Compound	Space group	Case	Functional	Remark	Result
monoclinic GeSi$_{3}$O$_{8}$	C2, no. 5	biaxial ε$_{∥}$ = +1%, (001) plane	PBEsol	-	unit-cell edge length a 7.151 Å; cell length b 7.144 Å; lattice parameter c 6.976 Å; mass density 2.655 g/cc; mean nearest-neighbour distance 1.644 Å; minimum first-shell coordination distance d$_{min}$ of O 1.629 Å
ilmenite CdSnO3	R-3	+3% uniaxial strain along [0001], other dimensions held	LDA	-	energy relative to the unstrained structure 5.845 meV per atom; uniaxial stress (tension positive) 5.316 GPa
NbMoS$_{3}$Se	-	isolated sheet, strained +1% along both in-plane axes	SevenNet-l3i5 (machine-learned potential)	-	energy relative to the unstrained structure 2.473 meV per atom; mean in-plane stress (σ$_{xx}$ + σ$_{yy}$)/2 (negative in compression) 1.249 N/m
trigonal Sr$_{3}$Hf$_{2}$SnO$_{9}$	P$\bar{3}$m1, no. 164	-	SevenNet-0 (machine-learned potential)	without LO-TO splitting	highest optical phonon frequency at Γ 805 cm^-1